Computed values

[rMS-RPBEl] CuAgPtCo in Pmm2, No. 25 (remark: doubtful: it includes the strain energy of another functional's geometry): ΔE_f = 0.09 eV atom⁻¹
[DD-PBE0] SiO2 in Ia-3d: calculated E_g = 10.63 eV; vs lab value: SiO2 (amorphous): band gap = 9.3 eV (photoconductivity)
[hybrid DFT (HSE06)] CaSrF4 in P4/mmm, No. 123: effective mass of electrons = 0.55 m0
[DFT (LDA)] Mo3Nb2Ta in I4/mmm, No. 139, I4/mmm configuration, 67% heteroatomic pairs (remark: doubtful: it includes the strain energy of another functional's geometry): E − E(P4/mmm ordering) = 1.434 meV per atom
[DFT (r2SCAN)] SnV2Nb in Ama2, No. 40: ΔE_f = -0.11 eV atom⁻¹
[BEEF-vdW] Ti3Co5Al4 in Pmm2: D(E) averaged from about 0.4 eV below to about 0.4 eV above E_F = 0.720 states/eV per atom, spin polarisation in the vicinity of the Fermi level = -8.39 %, largest atomic spin magnetic moment = 0.655 Bohr magnetons
[DFT (r2SCAN)] Ga2Li2S3Te in C2, No. 5: cell volume per atom = 22.3 Å3/atom
[DFT (r2SCAN)] hexagonal hafnium diboride, +2% axial strain in the [0001] direction (remark: without LO-TO splitting): top zone-centre optical mode = 827 1/cm